Calculated properties

## a shorted capacitor of polar (Pca21) Hf0.5Zr0.5O2 (001) between Ta-ended TaN(111) electrodes, 8 cation planes thick, ordered alloy, rock-salt TaN strained to fit the film, abrupt single-domain model, polarization counted from cubic fluorite, polarized from bottom to top, with one O vacancy in the outermost layer at the top interface, one per 79 Å², neutral cell, planes counted from the interface that the polarization points away from
r2SCAN+rVV10 results
remark: not checked against measurements; an electrode reconstructed
DOS(E_F) of cation plane 1: 0.25 per eV per cation
DOS(E_F) of cation plane 2: 0.012 per eV per cation
DOS(E_F) of cation plane 3: 0.0012 per eV per cation
DOS(E_F) of cation plane 4: 0.00011 per eV per cation
DOS(E_F) of cation plane 5: 6.4e-05 per eV per cation
DOS(E_F) of cation plane 6: 0.00082 per eV per cation

## short-circuited TiN(111)/Hf0.5Zr0.5O2(001)/TiN(111) capacitor with a polar Pca2_1 film and Ti-terminated electrodes, 8 cation planes thick, ordered alloy, rock-salt TiN strained to fit the film, abrupt single-domain model, polarization counted from cubic fluorite, with 1/2 F added for each outermost cation at its top interface, polarized toward the top interface, planes counted from the interface that the polarization points away from
r2SCAN+rVV10 results
remark: not checked against measurements
DOS(E_F) of cation plane 1: 0.22 per eV per cation
DOS(E_F) of cation plane 2: 0.012 per eV per cation
DOS(E_F) of cation plane 3: 0.0016 per eV per cation
DOS(E_F) of cation plane 4: 0.00017 per eV per cation
DOS(E_F) of cation plane 5: 0.00028 per eV per cation
DOS(E_F) of cation plane 6: 0.0034 per eV per cation

## W/o-Hf0.5Zr0.5O2/W stack in short circuit ((001)-oriented Pca2_1 film, (110)-oriented metal), 8 cation planes thick, ordered alloy, bcc W strained to fit the film, abrupt single-domain model, polarization counted from cubic fluorite, with 1/6 O added for each outermost cation at its top interface, polarized toward the top interface, planes counted from the interface that the polarization points away from
r2SCAN+rVV10 results
remark: not checked against measurements
DOS(E_F) of cation plane 1: 0.099 per eV per cation
DOS(E_F) of cation plane 2: 0.0056 per eV per cation
DOS(E_F) of cation plane 3: 0.00028 per eV per cation
DOS(E_F) of cation plane 4: 2.3e-05 per eV per cation
DOS(E_F) of cation plane 5: 4.3e-05 per eV per cation
DOS(E_F) of cation plane 6: 0.00047 per eV per cation

## Al(111)/wz-Al0.67Sc0.33N(0001)/Al(111) heterostructure under short-circuit conditions, 8 cation planes thick, ordered alloy with zigzag chains of the rarer cation, fcc Al strained to fit the film, abrupt single-domain model, with 1 N removed and 1 O added for each outermost cation at its top interface, polarized away from the top interface, planes counted from the interface that the polarization points away from
r2SCAN+rVV10 results
remark: not checked against measurements
DOS(E_F) of cation plane 1: 0.074 per eV per cation
DOS(E_F) of cation plane 2: 0.0024 per eV per cation
DOS(E_F) of cation plane 3: 0.00042 per eV per cation
DOS(E_F) of cation plane 4: 7.6e-05 per eV per cation
DOS(E_F) of cation plane 5: 0.00013 per eV per cation
DOS(E_F) of cation plane 6: 0.00055 per eV per cation

## a shorted capacitor of wurtzite Ga0.67Sc0.33N (0001) between N-ended TaN(111) electrodes, 8 cation planes thick, ordered alloy with zigzag chains of the rarer cation, rock-salt TaN strained to fit the film, abrupt single-domain model, planes counted from the interface that the polarization points away from
r2SCAN+rVV10 results
remark: not checked against measurements; the electrode is strained by up to 6.5%; an electrode reconstructed
DOS(E_F) of cation plane 1: 0.0037 per eV per cation
DOS(E_F) of cation plane 2: 0.00036 per eV per cation
DOS(E_F) of cation plane 3: 3.8e-05 per eV per cation
DOS(E_F) of cation plane 4: 8.3e-06 per eV per cation
DOS(E_F) of cation plane 5: 2e-05 per eV per cation
DOS(E_F) of cation plane 6: 0.00024 per eV per cation

## tetragonal P4mm BaTiO3(001) ferroelectric capacitor with Ag(001) electrodes under short-circuit boundary conditions, 16 cation planes thick, ending in TiO2 below and BaO above, fcc Ag strained to fit the film, abrupt single-domain model, polarized toward the top interface, reached by spontaneous reversal from the opposite polarity, planes counted from the interface that the polarization points away from
r2SCAN+rVV10 results
remark: not checked against measurements
DOS(E_F) of cation plane 1: 0.070 per eV per cation
DOS(E_F) of cation plane 2: 0.0020 per eV per cation
DOS(E_F) of cation plane 3: 0.040 per eV per cation
DOS(E_F) of cation plane 4: 0.00061 per eV per cation
DOS(E_F) of cation plane 5: 0.057 per eV per cation
DOS(E_F) of cation plane 6: 0.00075 per eV per cation

## short-circuited MoN(0001)/ZrO2(001)/MoN(0001) capacitor with a polar Pca2_1 film and N-terminated electrodes, 8 cation layers thick, NiAs-type MoN strained to match the film, single domain with abrupt interfaces, polarization relative to cubic fluorite, layers numbered along the polarization direction
r2SCAN+rVV10 results
remark: not checked against measurements; the electrode is strained by up to 7.6%; an electrode reconstructed
DOS(E_F) of cation plane 1: 0.016 per eV per cation
DOS(E_F) of cation plane 2: 0.00080 per eV per cation
DOS(E_F) of cation plane 3: 4.9e-05 per eV per cation
DOS(E_F) of cation plane 4: 3.6e-06 per eV per cation
DOS(E_F) of cation plane 5: 1.1e-05 per eV per cation
DOS(E_F) of cation plane 6: 0.00016 per eV per cation

## short-circuited capacitor of tetragonal P4mm PbTiO3(001) with Ir-terminated IrAl(001) electrodes, 17-cation-layer film, TiO2 termination, CsCl-structured IrAl strained to the film lattice, abrupt monodomain model, polarization pointing from the first layer to the last
r2SCAN+rVV10 results
remark: not checked against measurements; the electrode is strained by up to 8.3%
DOS(E_F) of cation plane 1: 0.16 per eV per cation
DOS(E_F) of cation plane 2: 0.014 per eV per cation
DOS(E_F) of cation plane 3: 0.0069 per eV per cation
DOS(E_F) of cation plane 4: 0.00038 per eV per cation
DOS(E_F) of cation plane 5: 0.00023 per eV per cation
DOS(E_F) of cation plane 6: 1.1e-05 per eV per cation

## P4mm PbTiO3(001) ferroelectric capacitor with RuO2-terminated SrRuO3(001) top and bottom electrodes in short circuit, 17 cation planes thick, ending in PbO, cubic perovskite SrRuO3 strained to fit the film, abrupt single-domain model, with Ba in place of all the outermost cations at its top interface, polarized toward the top interface, planes counted from the interface that the polarization points away from
r2SCAN+rVV10 results
remark: not checked against measurements
DOS(E_F) of cation plane 1: 0.034 per eV per cation
DOS(E_F) of cation plane 2: 0.012 per eV per cation
DOS(E_F) of cation plane 3: 0.0016 per eV per cation
DOS(E_F) of cation plane 4: 0.00047 per eV per cation
DOS(E_F) of cation plane 5: 3.9e-05 per eV per cation
DOS(E_F) of cation plane 6: 2e-05 per eV per cation

## Ru/o-Hf0.5Zr0.5O2/Ru stack in short circuit ((111)-oriented Pca2_1 film, (0001)-oriented metal), 6 cation planes thick, ordered alloy, hcp Ru strained to fit the film, abrupt single-domain model, polarization counted from cubic fluorite, with 1/2 O removed for each outermost cation at its top interface, polarized away from the top interface, planes counted from the interface that the polarization points away from
r2SCAN+rVV10 results
remark: not checked against measurements
DOS(E_F) of cation plane 1: 0.16 per eV per cation
DOS(E_F) of cation plane 2: 0.0082 per eV per cation
DOS(E_F) of cation plane 3: 0.00041 per eV per cation
DOS(E_F) of cation plane 4: 0.00040 per eV per cation
DOS(E_F) of cation plane 5: 0.0069 per eV per cation
DOS(E_F) of cation plane 6: 0.14 per eV per cation

## short-circuited WN(0001)/Hf0.5Zr0.5O2(111)/WN(0001) capacitor with a polar Pca2_1 film and W-terminated electrodes, 6 cation planes thick, ordered alloy, NiAs-type WN strained to fit the film, abrupt single-domain model, polarization counted from cubic fluorite, planes counted from the interface that the polarization points away from
r2SCAN+rVV10 results
remark: not checked against measurements
DOS(E_F) of cation plane 1: 0.038 per eV per cation
DOS(E_F) of cation plane 2: 0.0021 per eV per cation
DOS(E_F) of cation plane 3: 0.00011 per eV per cation
DOS(E_F) of cation plane 4: 0.00042 per eV per cation
DOS(E_F) of cation plane 5: 0.0060 per eV per cation
DOS(E_F) of cation plane 6: 0.14 per eV per cation

## short-circuited metal-insulator-metal stack of hexagonal wurtzite AlN(0001) with RuO2-terminated SrRuO3(001) on both sides, 8 cation planes thick, cubic perovskite SrRuO3 strained to fit the film, single domain, planes counted from the interface that the polarization points away from
r2SCAN+rVV10 results
remark: not checked against measurements; an electrode reconstructed; an interface reacted
DOS(E_F) of cation plane 1: 0.0075 per eV per cation
DOS(E_F) of cation plane 2: 0.00043 per eV per cation
DOS(E_F) of cation plane 3: 4.5e-05 per eV per cation
DOS(E_F) of cation plane 4: 6.7e-06 per eV per cation
DOS(E_F) of cation plane 5: 1.2e-05 per eV per cation
DOS(E_F) of cation plane 6: 0.00013 per eV per cation

## short-circuited CoSi2/o-ZrO2/CoSi2 heterostructure (polar Pca2_1 phase, Si-terminated electrodes, all layers (111)-oriented), 6 cation planes thick, fluorite-type CoSi2 strained to fit the film, abrupt single-domain model, polarization counted from cubic fluorite, planes counted from the interface that the polarization points away from
r2SCAN+rVV10 results
remark: not checked against measurements
DOS(E_F) of cation plane 1: 0.031 per eV per cation
DOS(E_F) of cation plane 2: 0.0016 per eV per cation
DOS(E_F) of cation plane 3: 0.00010 per eV per cation
DOS(E_F) of cation plane 4: 0.00032 per eV per cation
DOS(E_F) of cation plane 5: 0.0089 per eV per cation
DOS(E_F) of cation plane 6: 0.14 per eV per cation

## a shorted capacitor of tetragonal (P4mm) KNbO3 (001) between V(001) electrodes, 17 cation planes thick, ending in NbO2, bcc V strained to fit the film, abrupt single-domain model, planes counted from the interface that the polarization points away from
r2SCAN+rVV10 results
remark: not checked against measurements; the electrode is strained by up to 5.8%
DOS(E_F) of cation plane 1: 0.53 per eV per cation
DOS(E_F) of cation plane 2: 0.0047 per eV per cation
DOS(E_F) of cation plane 3: 0.032 per eV per cation
DOS(E_F) of cation plane 4: 0.00057 per eV per cation
DOS(E_F) of cation plane 5: 0.0030 per eV per cation
DOS(E_F) of cation plane 6: 4.2e-05 per eV per cation

## short-circuited capacitor of tetragonal P4mm KNbO3(001) with Rh-terminated RhAl(001) electrodes, 17-cation-layer film, KO termination, CsCl-structured RhAl strained to the film lattice, abrupt monodomain model, polarization pointing from the first layer to the last
r2SCAN+rVV10 results
remark: not checked against measurements; the electrode is strained by up to 5.6%
DOS(E_F) of cation plane 1: 0.049 per eV per cation
DOS(E_F) of cation plane 2: 0.011 per eV per cation
DOS(E_F) of cation plane 3: 0.00047 per eV per cation
DOS(E_F) of cation plane 4: 0.00066 per eV per cation
DOS(E_F) of cation plane 5: 7.3e-06 per eV per cation
DOS(E_F) of cation plane 6: 6.7e-05 per eV per cation

## Mo/o-Hf0.5Zr0.5O2/Mo stack in short circuit ((001)-oriented Pca2_1 film, (110)-oriented metal), 8 cation planes thick, ordered alloy, bcc Mo strained to fit the film, abrupt single-domain model, polarization counted from cubic fluorite, planes counted from the interface that the polarization points away from
r2SCAN+rVV10 results
remark: not checked against measurements
DOS(E_F) of cation plane 1: 0.097 per eV per cation
DOS(E_F) of cation plane 2: 0.0058 per eV per cation
DOS(E_F) of cation plane 3: 0.00031 per eV per cation
DOS(E_F) of cation plane 4: 2.7e-05 per eV per cation
DOS(E_F) of cation plane 5: 5.3e-05 per eV per cation
DOS(E_F) of cation plane 6: 0.00068 per eV per cation